We ran rev-vdW-DF2 on the reaction CO2* → CO* + O* on N-terminated ε-TaN(10-11) (remark: this method missed its lab check) and found that its transition-state energy relative to the adsorbed reactant is 0.12 eV and its E$_{TS}$ relative to the gas-phase reactant is -2.45 eV. We ran rev-vdW-DF2 on the bond-breaking step that turns adsorbed AlHF into adsorbed AlF plus hydrogen adatom on Al/Co-terminated CoAl(110) (remark: this method missed its lab check) and found that its transition-state energy relative to the adsorbed reactant is 0.01 eV. We ran RPBE//rev-vdW-DF2 on the reaction BHCl* → BCl* + H* on Rh(211) and found that its transition-state energy relative to the adsorbed reactant is 0.01 eV. When the reaction CH2CCHCCH2* → CH2CCHCCH* + H* on Al/Ni-terminated NiAl(110) is calculated with r2SCAN+rVV10//rev-vdW-DF2 (remark: the same calculation in rev-vdW-DF2 missed its lab check), the transition-state energy relative to the adsorbed reactant is 1.07 eV. We ran r2SCAN+rVV10//rev-vdW-DF2 on the surface reaction CH$_2$CHO_ads → CH$_2$CO_ads + H_ads on single-crystal Mo(110) (remark: the same calculation in rev-vdW-DF2 missed its lab check) and found that its transition-state energy relative to the adsorbed reactant is 0.58 eV. We ran RPBE//rev-vdW-DF2 on CHCC(ads) → CH(ads) + C2(ads) on Al-terminated theta-CuAl$_2$(001) (remark: the surface itself rearranges) and found that its transition-state energy relative to the adsorbed reactant is 1.50 eV. When SiHCl$_3$* → SiCl$_3$* + H* on Si-terminated HfSi(210) (b < c < a) is calculated with rev-vdW-DF2 (remark: this method missed its lab check; it probably has a faster way to split), the transition-state energy relative to the adsorbed reactant is 0.01 eV and the E$_{TS}$ relative to the gas-phase reactant is -1.71 eV. We ran r2SCAN+rVV10//rev-vdW-DF2 on the reaction RuO(Cp)* → Ru(Cp)* + O* on Ru(0001) (remark: the same calculation in rev-vdW-DF2 missed its lab check) and found that its transition-state energy relative to the adsorbed reactant is 0.17 eV. We ran rev-vdW-DF2 on the surface reaction IrI* → Ir* + I* on the Al/Ir-terminated IrAl(110) surface (remark: this method missed its lab check) and found that its transition-state energy relative to the adsorbed reactant is 0.34 eV. We ran r2SCAN+rVV10//rev-vdW-DF2 on the decomposition of surface-bound CH$_2$CH to surface-bound CH$_2$ and CH on silicon-terminated tetragonal WSi$_2$(112) (remark: the same calculation in rev-vdW-DF2 missed its lab check; the surface itself rearranges) and found that its transition-state energy relative to the adsorbed reactant is 0.79 eV. When the dissociation of CH$_2$NH* into CH$_2$N* and H* on Si-terminated hexagonal MoSi$_2$(10$\bar{1}$1) is calculated with r2SCAN+rVV10//rev-vdW-DF2 (remark: the same calculation in rev-vdW-DF2 missed its lab check), the transition-state energy relative to the adsorbed reactant is 1.41 eV and the E$_{TS}$ relative to the gas-phase reactant is -0.96 eV. We ran r2SCAN+rVV10//rev-vdW-DF2 on the reaction cyclo[CH(SiI)CHCHCHCH]* → cyclo[CH(Si)CHCHCHCH]* + I* on Si-terminated NbSi2(10-12) (remark: the same calculation in rev-vdW-DF2 missed its lab check) and found that its transition-state energy relative to the adsorbed reactant is 0.53 eV. We ran RPBE//rev-vdW-DF2 on the formation of HCO* and an adsorbed hydrogen atom from HCHO* on silicon-terminated C49-type TiSi$_2$(021) (Miller indices for a < c < b) (remark: the surface itself rearranges) and found that its transition-state energy relative to the adsorbed reactant is 1.14 eV. When the reaction Al(iPr-amd)(CH3)2* → Al(CH3)2* + iPr-amd* on Cu(111) (iPr-amd: N,N'-diisopropylacetamidinate) is calculated with r2SCAN+rVV10//rev-vdW-DF2 (remark: the same calculation in rev-vdW-DF2 missed its lab check), the transition-state energy relative to the adsorbed reactant is 0.68 eV and the E$_{TS}$ relative to the gas-phase reactant is -0.55 eV. When the reaction Ti(NH3)I3* → Ti(NH3)I2* + I* on N/Ti-terminated TiN(100) is calculated with optB88-vdW//rev-vdW-DF2 (remark: the same calculation in rev-vdW-DF2 missed its lab check; the top lies below the separated reactants or products), the transition-state energy relative to the adsorbed reactant is 0.55 eV. We ran rev-vdW-DF2 on Mo(HI)(NH)_ads → Mo(NH)_ads + HI_ads on Mo$_2$N(001) (β phase, Mo/N surface termination) (remark: this method missed its lab check) and found that its transition-state energy relative to the adsorbed reactant is 0.37 eV. When the reaction N2H4* → NH2NH* + H* on Hf/N-terminated HfN(100) is calculated with RPBE//rev-vdW-DF2 (remark: the program warned about an electronic state; the barrier may be too low, as DFT didn't follow the whole path), the transition-state energy relative to the adsorbed reactant is 0.72 eV. We ran optB88-vdW//rev-vdW-DF2 on (CH$_3$)$_3$CNH* → (CH$_3$)$_3$CN* + H* on the Si-terminated TaSi$_2$(10$\bar{1}$2) surface (remark: the same calculation in rev-vdW-DF2 missed its lab check) and found that its transition-state energy relative to the adsorbed reactant is 1.19 eV. When AlH$_3$Cl* → AlH$_3$* + Cl* on the Al-terminated RuAl(100) surface is calculated with r2SCAN+rVV10//rev-vdW-DF2 (remark: the same calculation in rev-vdW-DF2 missed its lab check), the transition-state energy relative to the adsorbed reactant is 0.76 eV. When dissociation of adsorbed CH$_3$F into adsorbed CH$_3$ and an adsorbed F atom on Si-terminated MnP-type RhSi(011) (axes b < a < c) is calculated with r2SCAN+rVV10//rev-vdW-DF2 (remark: the same calculation in rev-vdW-DF2 missed its lab check; a structure isn't fully relaxed), the transition-state energy relative to the adsorbed reactant is 0.45 eV and the E$_{TS}$ relative to the gas-phase reactant is 0.09 eV. We ran RPBE//rev-vdW-DF2 on SiI$_3$* → SiI$_2$* + I* on Si-terminated TiSi(210) (b < c < a) (remark: an adsorbate has partly split; further bonds break past the saddle) and found that its transition-state energy relative to the adsorbed reactant is 0.06 eV. We ran RPBE//rev-vdW-DF2 on CH$_3$CHCHC* → CH$_2$CHCHC* + H* on the Al-terminated Al$_3$Ti(110) surface and found that its transition-state energy relative to the adsorbed reactant is 1.28 eV. When the reaction Ir(acac)(CO)2* → Ir(CH3C(O)CC(CH3)O)(CO)2* + H* on Ir(111) precovered with 6.2 CH3 per nm² (1.61 nm² cell, acac: acetylacetonate) is calculated with RPBE//rev-vdW-DF2 (remark: the barrier may be too high, as the path starts above the reactants' lowest state; the reactant is unbound in this method, so this means little), the transition-state energy relative to the adsorbed reactant is 3.05 eV. When the IrSi(011) surface reaction cyclo[CH$_2$CH$_2$CH$_2$CHCH]* → cyclo[CH$_2$CH$_2$CHCHCH]* + H* (silicon termination, unit cell with b < a < c) is calculated with optB88-vdW//rev-vdW-DF2 (remark: the same calculation in rev-vdW-DF2 missed its lab check), the transition-state energy relative to the adsorbed reactant is 0.76 eV and the E$_{TS}$ relative to the gas-phase reactant is -0.49 eV.